First-principles data

* As4 Cr1 V3 Zr4(2 0 -1) surface (P2_1/m): r2SCAN meta-GGA surface energy 1.9 J/m^2